| compound | space group | system | theory | remark | result |
|---|---|---|---|---|---|
| fluorine-for-selenium substitution paired with a neighbouring selenium vacancy within the same selenium sublayer of free-standing 1L 2H-WSe2 | - | - | r²SCAN+rVV10 | the same atoms are lower as another defect; not checked against measurements | binding energy of the complex (energy released on pairing) for neutral pair from neutral constituents 0.20 eV |
| clean α-Al2O3(0001) surface | - | O atom (bonded to C and Ti) of intact adsorbed Ti(OiPr)4, coverage 0.73 per nm² | r²SCAN ΔSCF on r²SCAN+rVV10 geometries | not checked against measurements | core-level O 1s binding-energy shift (relative to O bonded to C and Ti in gaseous Ti(OiPr)4) -0.32 eV; initial-state part of the O 1s shift (relative to O bonded to C and Ti in gaseous Ti(OiPr)4) 0.85 eV; final-state (screening) part of the O 1s shift (relative to O bonded to C and Ti in gaseous Ti(OiPr)4) -1.17 eV |
| layered hexagonal (held flat) AlN with Lu on 8.33% of the cation sites | - | clamped to the wurtzite phase's (0001) plane at -1% biaxial strain, one quasi-random Al44Lu4N48 cell | r²SCAN+rVV10 | not checked against measurements | energy relative to the wurtzite film 481.6 meV per formula unit |
| wurtzite AlN with 8.33% Li and 16.7% Si on the cation sublattice | - | stress-free, one quasi-random Al36Si8Li4N48 cell | r²SCAN+rVV10 | - | cell volume divided by the number of cation sites 20.35 Å^3; lattice parameter ratio c/a 1.605; average internal parameter u 0.3803 |
| Rh(111) clean surface | - | reaction AlCl3 → AlCl2* + Cl* (dissociative adsorption), 0.99 nm² cell | transition-state theory on RPBE//r²SCAN+rVV10 | r2SCAN+rVV10 missed its lab check on barriers; its electronic state is in doubt; r2SCAN+rVV10's magnetism here may be an artefact | log10(k/s⁻¹) from the adsorbed state at 100 °C 10.4; log10(k/s⁻¹) from the adsorbed state at 200 °C 10.8; log10(k/s⁻¹) from the adsorbed state at 300 °C 11.1; log10(k/s⁻¹) from the adsorbed state at 400 °C 11.3 |
| surface reaction Al(CH3CH(CH2)CH3)Br(ads) → Al(CH3CH(CH2)CH3)(ads) + Br(ads) on Al3Sc(111) with Al/Sc termination | - | - | rev-vdW-DF2 | - | aluminum-bromine distance in the activated complex (bond being broken) 3.26 Å; TS imaginary mode frequency with a frozen slab (absolute value) 34 1/cm; ΔZPE‡ (forward) -0.01 eV |
| Al-doped rutile TiO2 with 2 Al replacing Ti and 1 O vacancy per 8 formula units | - | lowest arrangement found, (001) film at 0% biaxial strain, space group Cm, the ideal rutile cell's axes a ≤ b | GGA-PBEsol | not checked against measurements | cell parameter a 4.549 Å; b-axis lattice constant 4.549 Å; lattice constant c 2.948 Å; unit-cell volume per formula unit (V/Z) 30.48 Å^3; greatest deviation of any interaxial angle from 90° 1.9 degrees |
| Si(111) terminated with one Cl per outermost Si atom | - | etch step (*Si)3SiCl + H2O(g) + H2O(g) → (*Si)3Si(OH) + HCl(g) + H2O(g) (H2O replacing Cl, with a second H2O as the proton's relay), 1.15 nm² cell | r²SCAN+rVV10 | - | ZPVE correction to the activation barrier from the adsorbed state 0.03 eV; zero-point energy correction to the transition-state energy, relative to the separated reactants 0.16 eV; zero-point correction to the co-adsorption energy of both molecules before reaction 0.13 eV; ΔZPE of reaction (separated reactants → separated products) -0.07 eV |
| 2H-MoS2 | P63/mmc | Pb on Mo's site | DD-RSH-CAM | - | ZPL energy for hole capture by the -2 charge state 0.96 eV; relaxation energy for hole capture in charge state -2 0.04 eV; luminescence peak if a centre of charge -2 captures a hole radiatively 0.92 eV; emission bandwidth at room temperature for hole capture by a center of charge -2 0.11 eV |
| 4H-silicon carbide | - | Sc at the Si position neighboring interstitial C (Sc(Si)–C(i)), 4H polytype, charge -2, Cs symmetry, local vibrational mode: the 2nd highest of 3, mainly a stretch of Si-C | HSE06 at r²SCAN's lattice | - | ν_harm 1051 1/cm |
| process e⁻ + MoF5(NH2) → MoF5⁻ + NH2 (DEA, gas phase) | - | - | ωB97M-V//ωB97X-D3(BJ) | not checked against measurements | minimum energy thermochemically required for the reaction at 0 K -1.33 eV |
| AlN(10-10), with one OH on each top Al and one H on each top N, after replacing 4.3 OH per nm² by Cl | - | reaction OH(surface) + 1/2 Cl2(g) → Cl(surface) + 1/2 O2(g) + 1/2 H2(g), 0.93 nm² cell | HSE06//r²SCAN+rVV10 | not checked against measurements; the starting surface has a lower form | average ΔE of reaction over the coverage range from zero to the present coverage 1.54 eV |
| gas-phase reaction Al(CH3CH(CH3)O)(CH3)2 + SiH(OSiH3)3 → Al(Si(OSiH3)3)(CH3)2 + CH3CH(CH3)OH | - | second reactant: a molecular model of a hydride; surface modeled: silica | ωB97X-D3(BJ) | the new group bends back onto the metal, which a surface may not allow | Al-Si distance (new bond, first product) 2.45 Å; Mayer's bond order for the new aluminum-silicon bond in the first-listed product 0.83; Hirshfeld charge of Al in the first product 0.43 e |
| zirconium (Zr) | P63/mmc | Si interstitial (Si(i)) | RPBE on r²SCAN geometries | not checked against measurements | dissolution energy of Si, referenced to bulk Si 0.26 eV |
| non-crystalline In–Ga–Zn oxide with [In]:[Ga]:[Zn] = 2:3:1 | - | O atom (bonded to 1 In, 1 Ga and 1 Zn at 1.80 to 2.13 Å), defect-free, quenched sample 1 | HSE06 on r²SCAN geometries | such values missed their lab check; a learned potential made the glass | ¹⁷O quadrupole coupling constant (C_Q) -5.38 MHz |
| monoclinic zirconia | - | Te at the O position (Te(O)), in its lowest form at each charge | DD-r²SCAN | not checked against measurements | E(+2/0) - E_VBM 3.27 eV; shift per unit pressure of the (+2/0) defect level measured from the valence band edge, ET − EV -26 meV/GPa; pressure coefficient of the energy separation from the (+2/0) level up to the CBM 28 meV/GPa |
| low-density amorphous InGaZnO4 (5.53 g/cm³) | - | O atom (bonded to 1 In, 1 Ga and 2 Zn; 3.47 Å from the defect) at interstitial H (charge +1; as a hydroxyl; nearest metals Ga at 2.3 Å, Zn at 2.6 Å, Zn at 2.7 Å, Ga at 2.9 Å and In at 3.1 Å) | r2SCAN meta-GGA | such values missed their lab check; a learned potential made the glass | ¹⁷O quadrupole coupling constant (C_Q) 3.49 MHz; quadrupolar asymmetry 0.42 |
| the reaction SiF3I* → SiF3* + I* on Si-terminated IrSi(011) (axes b < a < c) | - | - | RPBE//rev-vdW-DF2 | - | apparent activation energy relative to the gas-phase reactant 1.01 eV |
| bare Ru(0001) | - | reaction C2H5O* + H2 → EtOH + H* at a full inhibitor layer of ethanol (bound by EtOH → C2H5O* + ½ H2; 5.7 per nm²), 1.57 nm² cell, gas at 10 Pa | transition-state theory on rev-vdW-DF2//r²SCAN+rVV10 | r2SCAN+rVV10 missed its lab check on layers' densities and losses; a barrierless path may exist; a higher saddle may lie on the way; includes a rearrangement of the surface; the adsorbed molecule has a nearly broken bond | kB T² d ln k/dT for the reaction from the adsorbed state at 250 °C 0.15 eV; log10 of the rate constant from the adsorbed state in s⁻¹ at 250 °C 11.0 |
| acetylacetone (enol) adsorbed on bare monoclinic WO3(001) | - | coverage 0.92 per nm², intact | RPBE-D3//r²SCAN+rVV10 | - | adsorption energy E_ads (negative = exothermic) -0.92 eV |
| gas-phase dissociative electron attachment e⁻ + MeCpH → C5H5 (SMILES [C]1=CC=CC1) + CH3⁻ | - | parent molecule: 1-methylcyclopentadiene | B2GP-PLYP-D3(BJ)//ωB97X-D3(BJ) | not checked against measurements | minimum energy thermochemically required for the reaction at 0 K 4.63 eV |
| wurtzite GaN with Sc on 41.7% of the cation sites | - | (0001) film at -2% biaxial strain, one quasi-random Ga28Sc20N48 cell, single domain | r2SCAN meta-GGA | not checked against measurements | piezoelectric constant e33 1.14 C/m2; piezoelectric constant e31 -0.60 C/m2; piezoelectric constant e15 -0.35 C/m2; effective e31 of a clamped film -1.17 C/m2 |
| MoO2I on O/Mo(110) at an O precoverage of 6.2 atoms/nm² | - | 1.12 nm² cell | RPBE//rev-vdW-DF2 | the same calculation in rev-vdW-DF2 missed its lab check on clean surfaces; the layer rearranges into a higher form than its reference, and a lower one may exist | E_ads (negative if bound) -2.79 eV |
| short-circuited TiN(111)/Hf0.5Zr0.5O2(001)/TiN(111) capacitor with a polar Pca2_1 film and Ti-terminated electrodes | - | 8 cation planes thick, ordered alloy, rock-salt TiN strained to fit the film, abrupt single-domain model, polarization counted from cubic fluorite, with 1/6 O removed for each outermost cation at its top interface | LDA on r²SCAN+rVV10 geometries | not checked against measurements | energy difference between polarization states (up minus down) 0.15 J m⁻² |
| MFM capacitor at V = 0 (film: Pca21 Hf0.5Zr0.5O2 (111), both electrodes: Ru (0001)) | - | 6 cation planes thick, ordered alloy, hcp Ru strained to fit the film, abrupt single-domain model, polarization counted from cubic fluorite, with W in place of all the outermost cations and 1 O added for each outermost cation at its top interface, polarized toward the top interface | PBEsol on r²SCAN+rVV10 geometries | the same calculation in HSE06 missed its lab check; the film became distorted at an interface | electron SBH at the interface on the tail side of the polarization vector 1.52 eV; electron barrier height for polarization directed toward the interface 1.20 eV; p-type Schottky barrier with polarisation pointing away from the interface 2.57 eV; Schottky barrier for holes ΦBp (P toward the contact) 2.89 eV |
| single N-for-O substitution in an amorphous oxide with cation composition In:Ga:Zn = 1:2:1 | - | at an O site originally bonded to Ga at 1.82 Å, Ga at 1.87 Å, In at 2.08 Å, Fermi level at the conduction band minimum, against ½N2 and ½O2 | DD-PBE0 | a learned potential made the glass; not checked against measurements, and a related check on crystals missed; one site in one model | formation energy at charge +1 6.78 eV; formation energy at charge -1 3.57 eV |
| Ru(CH2CHCHCH2)(CO)2 + NH3 → RuH(CH2CHCHCH2)(NH2)(CO)2 (gas phase, oxidative addition) | - | - | PW6B95-D3(BJ)//ωB97X-D3(BJ) | the same calculation in ωB97M-V missed its lab check on activation energies; part of the path wasn't followed, so the barrier may be higher | enthalpy of the singlet transition state relative to the separated reactants at 298 K 101.9 kJ/mol |
| the gas-phase dissociative ionization e⁻ + GaH(OMe) → Ga(OMe)⁺ + H + 2 e⁻ | - | - | PBE0-D3(BJ)//ωB97X-D3(BJ) | not checked against measurements | minimum energy thermochemically required for the reaction at 0 K 9.89 eV |
| a-SiO2 with CH3 bonded to surface Si at 4.1 groups/nm² | - | C atom (in a molecule with no bond to the surface; bonded to 2 H and 2 C; one of 2 alike) of intact adsorbed BuPO3H2, coverage 0.69 per nm² | PBEsol ΔSCF on r²SCAN+rVV10 geometries | its lab check passed, but had no case like this; one small patch, and a learned potential made the glass | carbon 1s ionisation energy referred to the adsorbate-free surface's vacuum level after calibration against a single measured line 289.82 eV |
| PH3* → PH2* + H* step on ruthenium/silicon-terminated CsCl-type RuSi(110) | - | - | rev-vdW-DF2 | not checked against measurements | reaction energy with each species adsorbed separately -0.16 eV |
| gas-phase dissociative ionization e⁻ + ZnMe2(NHMe2) → ZnMe(NHMe2) + CH3⁺ + 2 e⁻ | - | - | r²SCAN-D4//ωB97X-D3(BJ) | not checked against measurements | minimum energy thermochemically required for the reaction at 0 K 13.09 eV |
| neutral Co atom interacting with a neutral Ag atom in vacuum | - | lowest electronic state found, classical scattering by the repulsive part of the potential, by centre-of-mass energy | scalar-relativistic MP2 | not checked against measurements; less sure, as one determinant describes the pair poorly | cross section for momentum transfer at an energy of 100 eV 4.09 Å²; cross section for momentum transfer at an energy of 300 eV 2.55 Å²; cross section for momentum transfer at an energy of 1000 eV 1.40 Å²; cross section for momentum transfer at an energy of 3000 eV 0.766 Å² |